Within HSE06 hybrid DFT, InNbO4 (F-43m) (on the lattice of YNbO4) is found to have a softest optical mode frequency at q = 0 (negative if unstable) of 145.6 1/cm.
Within PBE0, CdHgZn2Te2Se2 (P2) is found to have a G_Hill of 20.10 GPa, a VRH-averaged elastic modulus E of 53.10 GPa, a maximum zone-centre phonon frequency ω_max of the modelled cell of 187.5 1/cm, an excess enthalpy over a mechanical mixture of P-42m CdHgZn2Se4 and P-42m CdHgZn2Te4 of 17.26 meV atom⁻¹, a ν (Hill average) of 0.321 and a vL (polycrystal) of 3.520 km/s.